First-principles data

Within r2SCAN+U, orthorhombic lanthanum ferrite in Imma is found to have an electron effective mass of 11.00 m0.